With PBEsol ΔSCF on HSE06 geometries, we obtain for an In atom (bonded to 5 O at 2.04 to 2.47 Å and 1 F at 2.19 Å; bonded to the added F; at the interface) at an O vacancy with added 2 F (charge 0; 2.0 Å into the amorphous InGaZnO4 from the interface) in a stack of a-SiO2/a-InGaZnO4 stack (model 2) (remark: atoms' shifts narrowly missed their lab check; one small model of the interface) an In 3d binding energy shift relative to the average inside the defect-free amorphous InGaZnO4 of 0.31 eV, an In 3d ΔBE (initial-state part, ref. mean BE inside a-InGaZnO4 without the defect) of 0.02 eV and a screening contribution to the In 3d binding-energy shift with respect to the average inside the a-InGaZnO4 without the defect of 0.29 eV. Calculations on an In atom (with a share of the trapped electrons; neighbours O at 2.18, 2.19, 2.33, 2.35 and 2.49 Å; nearest metal In at 2.94 Å; 5.32 Å from the defect) at interstitial H (charge -1; as a hydroxyl; nearest metals Zn at 2.3 Å, Ga at 2.4 Å, Zn at 2.6 Å, Ga at 2.7 Å and Zn at 2.7 Å) in amorphous InGaZnO4 (a-InGaZnO4) with LAK ΔSCF on r²SCAN geometries (remark: not checked against measurements; a learned potential made the glass; the structure isn't a minimum in HSE06; it may ionize in a larger cell; metals trap two of the electrons, and in HSE06 such forms are almost never as stable as charge +1; includes a lasting rearrangement of the glass; without the cell's charged background, about 0.2 eV higher per unit of positive charge) yield an In 3d XPS binding energy shift vs. the mean over In atoms in the defect-free film of -0.50 eV. With PBEsol ΔSCF on HSE06 geometries, we obtain for an In atom (bonded to 6 O at 2.03 to 2.48 Å; 3.9 Å from the defect's centre; 3.6 Å into the amorphous InGa3Zn2O8 from the interface) at C on O's site with added H (charge +3; 0.7 Å into the amorphous InGa3Zn2O8 from the interface) in a stack of non-crystalline HfO2 layer over a non-crystalline InGa3Zn2O8 underlayer (remark: atoms' shifts narrowly missed their lab check; one small model of the interface; includes a wider rearrangement of the stack; atoms move off their sites; a lower structure may be missing) an In 3d binding energy shift relative to the average inside the defect-free amorphous InGa3Zn2O8 of 0.39 eV, an In 3d ΔBE (initial-state part, ref. mean BE inside a-InGa3Zn2O8 without the defect) of 0.41 eV and a screening contribution to the In 3d binding-energy shift with respect to the average inside the a-InGa3Zn2O8 without the defect of -0.02 eV. Calculations on the nearest metal to an H on metal at an O vacancy holding two H (charge 0) in amorphous In-Zn-O with In:Zn = 1:1 with LAK ΔSCF on r²SCAN geometries (remark: not checked against measurements; a learned potential made the glass; most sites include a lasting rearrangement of the glass) yield an In 3d XPS binding-energy shift from the element's average in the defect-free film (mean over 5 In-occupied sites) of 0.05 eV, a minimum In 3d core-level binding-energy shift over 5 In sites (relative to the In mean in the defect-free film) of -0.05 eV, an In 3d BE shift vs. the defect-free film's In mean (highest of 5 sites occupied by In) of 0.17 eV and a 1σ spread of the In 3d core-level binding-energy shift over 5 sites where that atom is In of 0.10 eV. With HSE06 ΔSCF on r²SCAN geometries, we obtain for an In atom (with a share of the trapped electrons; neighbours O at 2.07, 2.17 and 2.18 Å; nearest metal In at 2.97 Å; 4.15 Å from the defect) at interstitial H (charge -1; as a hydroxyl; nearest metals Zn at 2.4 Å, Zn at 2.5 Å, In at 2.6 Å, In at 2.8 Å and In at 3.0 Å) in amorphous In-Ga-Zn-O (In:Ga:Zn = 2:1:1) (remark: not checked against measurements; a learned potential made the glass; metals trap two of the electrons, and in HSE06 such forms are almost never as stable as charge +1; without the cell's charged background, about 0.2 eV higher per unit of positive charge) an In 3d XPS binding energy shift vs. the mean over In atoms in the defect-free film of -0.43 eV. Calculations on the Mg-vacancy pair (Mg_In–v_O) in bixbyite In2O3 (charge +1, on the In site with 6 O at 2.13 to 2.23 Å, atom: In with 5 O at 2.09 to 2.15 Å, 2.4 Å from the defect) with PBEsol ΔSCF on r²SCAN geometries (remark: such values missed their lab check, which had only other elements) yield an In 3d XPS chemical shift vs. the equivalent site in the defect-free crystal of 0.79 eV and an In 3d core-level binding energy shift relative to the average over In sites in the perfect crystal of 0.75 eV. With r²SCAN ΔSCF, we obtain for an In atom (neighbours O at 2.10, 2.12, 2.20, 2.21, 2.24 and 2.35 Å; nearest metal In at 3.14 Å; 2.74 Å from the defect) at interstitial H (charge +1; as a hydroxyl; nearest metals In at 2.5 Å, Ga at 2.7 Å, In at 2.7 Å, In at 2.9 Å and Ga at 2.9 Å) in amorphous In-Ga-Zn-O (In:Ga:Zn = 2:1:2) (remark: not checked against measurements; a learned potential made the glass; without the cell's charged background, about 0.2 eV higher per unit of positive charge) an In 3d XPS binding energy shift vs. the mean over In atoms in the defect-free film of 0.22 eV. With LAK ΔSCF on r²SCAN geometries, we obtain for an In atom (with a share of the trapped electrons; neighbours O at 2.15, 2.16, 2.22 and 2.31 Å; nearest metal In at 2.82 Å; 2.38 Å from the defect) at interstitial H (charge -1; as a hydroxyl; nearest metals Zn at 2.3 Å, In at 2.4 Å, In at 2.7 Å, In at 2.8 Å and In at 3.0 Å) in amorphous In-Ga-Zn oxide (In:Ga:Zn = 3:1:2) (remark: not checked against measurements; a learned potential made the glass; metals trap two of the electrons, and in HSE06 such forms are almost never as stable as charge +1; includes a lasting rearrangement of the glass; without the cell's charged background, about 0.2 eV higher per unit of positive charge) an In 3d XPS binding energy shift vs. the mean over In atoms in the defect-free film of -0.06 eV. Calculations on a metal with a share of the trapped electrons at an O vacancy holding one H (charge -1; with two electrons trapped on metals) in amorphous In-Ga-Zn-O (In:Ga:Zn = 4:2:3) with r²SCAN ΔSCF (remark: not checked against measurements; a learned potential made the glass; without the cell's charged background, about 0.2 eV higher per unit of positive charge; most sites may ionize in a larger cell; some sites include a lasting rearrangement of the glass; most sites are probably less stable than at charge +1) yield an In 3d XPS binding-energy shift from the element's average in the defect-free film (mean over 18 In-occupied sites) of -0.40 eV, a minimum In 3d core-level binding-energy shift over 18 In sites (relative to the In mean in the defect-free film) of -0.99 eV, an In 3d BE shift vs. the defect-free film's In mean (highest of 18 sites occupied by In) of 0.17 eV, a mean In 3d binding energy of the 6 sites bound to 3 O minus that of all In atoms in the defect-free film of -0.49 eV, a site-averaged indium 3d core-electron binding energy shift (ΔCEBE) for the 3 sites bonded to 3 oxygen and 1 hydrogen atoms, relative to the indium mean in the defect-free film of -0.14 eV and a mean In 3d binding energy of the 7 sites bound to 4 O minus that of all In atoms in the defect-free film of -0.36 eV. With HSE06 ΔSCF on r²SCAN geometries, we obtain for an In atom (with a share of the trapped electrons; neighbours O at 2.19, 2.23, 2.27, 2.34 and 2.53 Å; nearest metal In at 2.77 Å; 3.47 Å from the defect) at interstitial H (charge -1; as a hydroxyl; nearest metals In at 2.5 Å, In at 2.6 Å, In at 2.8 Å, In at 2.8 Å and Zn at 3.4 Å) in amorphous In-Ga-Zn-O (In:Ga:Zn = 10:1:1) (remark: not checked against measurements; a learned potential made the glass; it may ionize in a larger cell; metals trap two of the electrons, and in HSE06 such forms are almost never as stable as charge +1; without the cell's charged background, about 0.2 eV higher per unit of positive charge) an In 3d XPS binding energy shift vs. the mean over In atoms in the defect-free film of -0.52 eV. With r²SCAN ΔSCF, we obtain for an In atom (with a share of the trapped electrons; neighbours O at 2.06, 2.20, 2.32, 2.38 and 2.46 Å; nearest metal In at 2.96 Å; 2.99 Å from the defect) at interstitial H (charge -1; as a hydroxyl; nearest metals In at 2.4 Å, In at 2.5 Å, Ga at 2.8 Å, In at 2.9 Å and In at 3.0 Å) in amorphous In-Ga oxide (In:Ga = 1:1) (remark: not checked against measurements; a learned potential made the glass; it may ionize in a larger cell; metals trap two of the electrons, and in HSE06 such forms are almost never as stable as charge +1; includes a lasting rearrangement of the glass; without the cell's charged background, about 0.2 eV higher per unit of positive charge) an In 3d XPS binding energy shift vs. the mean over In atoms in the defect-free film of -0.70 eV. Calculations on an In atom (neighbours O at 2.10, 2.15, 2.25, 2.28 and 2.29 Å; H at 2.09 Å; nearest metal Zn at 3.14 Å; 2.09 Å from the defect) at an O vacancy holding two H (charge 0; as two H on metals; the missing O was bonded to 3 In and 1 Ga; nearest metals In at 2.2 Å, In at 2.2 Å, In at 2.2 Å, Ga at 2.3 Å and In at 3.1 Å) in amorphous In-Ga-Zn oxide (In:Ga:Zn = 4:1:1) with HSE06 ΔSCF on r²SCAN geometries (remark: not checked against measurements; a learned potential made the glass) yield an In 3d XPS binding energy shift vs. the mean over In atoms in the defect-free film of 0.20 eV. Calculations on an In atom (neighbours O at 2.03, 2.11, 2.18, 2.22 and 2.31 Å; nearest metal In at 3.00 Å; 2.0 Å from the defect) at an O vacancy (charge +2; the missing O was bonded to 2 In and 2 Zn; nearest metals In at 2.0 Å, Zn at 2.4 Å, In at 2.5 Å, Zn at 3.2 Å and Zn at 3.3 Å) in amorphous In-Ga-Zn-O (In:Ga:Zn = 1:1:2) with r²SCAN ΔSCF (remark: not checked against measurements; a learned potential made the glass; includes a lasting rearrangement of the glass; without the cell's charged background, about 0.2 eV higher per unit of positive charge) yield an In 3d XPS binding energy shift vs. the mean over In atoms in the defect-free film of 0.39 eV.